- (010)-oriented Ag2 Br1 Cl1 surface [Fmm2], 11.8 Å slab: HSE06 surface formation energy 0.07 J m⁻²
- (11-20)-oriented Ba1 Cu1 Ga1 Pd1 surface [R3m], 8.7 Å slab: TM (remark: doubtful: it includes the strain energy of another functional's geometry) surface formation energy 1.05 J m⁻²
- (110)-oriented Co1 Fe2 Pd3 surface [P4/mmm], 11.2 Å slab: HSE06 (remark: doubtful: it includes the strain energy of another functional's geometry) surface formation energy 1.48 J m⁻²
- PbCd2Se3 [C2/c], (010) surface, 6.2 Å film: LDA (remark: doubtful: it includes the strain energy of another functional's geometry) surface formation energy 0.74 J m⁻²
- (11-20)-oriented Au2 La1 Mg1 Zn2 surface [P-3m1], 4.5 Å slab: PBEsol surface formation energy 1.09 J m⁻²
- MgTaRuIr [F-43m], (110) surface, 15.4 Å film: PBEsol surface formation energy 2.66 J m⁻²
- ScAu2AgGa2 [P-3m1], (11-20) surface, 4.4 Å film: r2SCAN surface formation energy 1.02 J m⁻²
- (100)-oriented Ag2 Ca1 Ga2 surface [P4/nmm], 4.3 Å slab: WC (remark: doubtful: it includes the strain energy of another functional's geometry) surface formation energy 1.02 J m⁻²
- Hf2B3 [Cmcm], (100) surface, 6.9 Å film: HSEsol (remark: doubtful: it includes the strain energy of another functional's geometry) surface formation energy 3.95 J m⁻²
- (10-10)-oriented Au1 Bi2 Sb1 surface [R-3m], 7.4 Å slab: r2SCAN surface formation energy 0.35 J m⁻²
- TiMo2 [P-3m1], (10-10) surface, 7.6 Å film: r2SCAN surface formation energy 2.90 J m⁻²
- MgCu5 [C2/m], (110) surface, 10.0 Å film: LDA (VWN) (remark: doubtful: it includes the strain energy of another functional's geometry) surface formation energy 1.80 J m⁻²
- (001)-oriented pyroxene-type BiGaO3 surface, 19.8 Å slab: HSE06 surface formation energy 1.37 J m⁻²
- (110)-oriented Cu1 Ti3 Zn2 surface [P4/mmm], 7.8 Å slab: N12 (remark: doubtful: it includes the strain energy of another functional's geometry) surface formation energy 1.90 J m⁻²
- (110)-oriented Ba2 Mn1 O6 Po1 surface [Fm-3m], 8.7 Å slab: r2SCAN (remark: not the ground state) surface formation energy 1.23 J m⁻²
- (010)-oriented Cd5 O6 Zn1 surface [C2/m], 14.7 Å slab: SevenNet-0 (machine-learned potential) surface formation energy 0.94 J m⁻²
- (100)-oriented Au1 Li1 S2 surface [C2/m], 13.4 Å slab: SCAN (remark: doubtful: it includes the strain energy of another functional's geometry) surface formation energy 0.24 J m⁻²
- Ti6In2N [Fm-3m], (111) surface, 19.1 Å film: r2SCAN surface formation energy 1.79 J m⁻²
- Fe2Pd3Ni [C2/m], (100) surface, 15.8 Å film: PET-OMat-S (machine-learned potential) surface formation energy 1.81 J m⁻²
- (100)-oriented Ge1 Li2 Ra1 Se4 surface [I-42m], 3.5 Å slab: N12-SX (remark: doubtful: it includes the strain energy of another functional's geometry) surface formation energy 0.35 J m⁻²
- LaRhNiGa2 [P4/nmm], (100) surface, 8.5 Å film: MACE-MPA-0 (machine-learned potential) surface formation energy 1.12 J m⁻²
- PdAuIn4 [P4/mmm], (101) surface, 3.7 Å film: r²SCAN+D3(BJ)-ATM surface formation energy 0.81 J m⁻²
- (110)-oriented Ba4 Sr1 Zn5 surface [P4/mmm], 8.4 Å slab: r2SCAN surface formation energy 0.50 J m⁻²
- La2Cu6P3 [P-62m], (10-10) surface, 12.4 Å film: r²SCAN+SOC (remark: doubtful: it includes the strain energy of another functional's geometry) surface formation energy 0.94 J m⁻²
- HgTlCl [P4/nmm], (100) surface, 10.9 Å film: r²SCAN+SOC surface formation energy 0.22 J m⁻²
- Ru [Fm-3m], (110) surface, 16.0 Å film: r²SCAN+SOC (remark: doubtful: it includes the strain energy of another functional's geometry) surface formation energy 2.92 J m⁻²
- (100)-oriented Ag1 Bi1 In1 surface [Immm], 4.2 Å slab: SOGGA (remark: doubtful: it includes the strain energy of another functional's geometry) surface formation energy 0.68 J m⁻²
- (100)-oriented Cu2 Sr2 Zn1 surface [Immm], 4.2 Å slab: HSE06 (remark: doubtful: it includes the strain energy of another functional's geometry) surface formation energy 0.56 J m⁻²
- wilkmanite (trinickel tetraselenide), (001) facet, 5.3 Å slab: PET-OMAD-S (machine-learned potential) surface formation energy 0.82 J m⁻²
- (010)-oriented In1 Na5 O4 surface [Pmmn], 15.2 Å slab: r²SCAN+D4 surface formation energy 0.85 J m⁻²
- (110)-oriented Br1 F2 K1 Pb1 surface [Cmcm], 10.8 Å slab: HSE06 surface formation energy 0.22 J m⁻²
- (110)-oriented C1 Hf1 N2 Nb2 surface [I4mm], 4.4 Å slab: HSE06 (remark: doubtful: it includes the strain energy of another functional's geometry) surface formation energy 1.51 J m⁻²